DFT results

hilgardite-1A (Ca$_{2}$B$_{5}$O$_{9}$Cl·H$_{2}$O) (space group P1) was studied in diffusion Monte Carlo on cohesion (with LDA's fixed nodes, against r²SCAN), where its DMC correction to E$_{coh}$ equals -0.05 eV per atom.

Within DFT-r2SCAN, ScMnRh$_{2}$ (space group P4/mmm) is found to have a theoretical band gap of 0.00 eV.